First-principles data

| crystal | symmetry | functional | calculated band gap [eV] |
|---|---|---|---|
| Zn4KP3 | R-3m | HSE06 | 1.20 |
| RuNpRhO6 | P-31c | HSE06 | 1.50 |